First-principles data

Fe3Se4S2 (Pm), (001) surface, no spin | DFT-r2SCAN (remark: may be polar) | γ_surf 1.16 J/m²
AlWO4 (C2/m) | Boltzmann equation in r2SCAN+U | relative contribution of phonon coherences to the lattice thermal conductivity at 300 K (BTE, r2SCAN+U) 1.00 % | ratio of maximum to minimum directional lattice thermal conductivity at 300 K from the Boltzmann transport equation with r2SCAN+U 2.36 | lattice thermal conductivity along the least conductive direction at 300 K (BTE, r2SCAN+U) 18.73 W m-1 K-1 | average frequency-normalised phonon broadening at 300 K from r2SCAN+U Boltzmann transport calculations 0.90 % | isotropically averaged lattice contribution to the thermal conductivity at 300 K (DFT+U, r2SCAN functional) 32.3 W m-1 K-1
Sm6OsO12 (R-3) | DFT-r2SCAN | calculated density 7.72 g/cm^3 | E_hull (compound itself excluded from the hull) -3 meV per atom
(111)-oriented TiRhSi surface (Pnma) | DFT-r2SCAN | γ_surf 2.33 J/m²